Computed values

According to WC, the (100) indium bismuthide surface (P4/nmm, tetragonal) (14.9 Å film) has a density of states N(E) averaged over approximately EF ± 0.2 eV of 0.439 states/eV per atom. According to r2SCAN, the (100) epsilon-Au3In surface (4.7 Å film) has a density of states N(E) averaged over approximately EF ± 0.2 eV of 0.326 states/eV per atom. According to optB86b-vdW, a (100) thin film of WMoSi4 (about 8 Å thick ({001} on the underlying tetragonal axes), with Ge for the outermost Si) has a density of states N(E) averaged over approximately EF ± 0.2 eV of 0.573 states/eV per atom. According to PBE, the (100) surface of TiVO4 (I-4m2) (7.5 Å film) has a density of states N(E) averaged over approximately EF ± 0.2 eV of 0.347 states/eV per atom, a spin polarization P close to the Fermi level of 70.67 % and a largest atomic spin magnetic moment of 0.775 μ_B.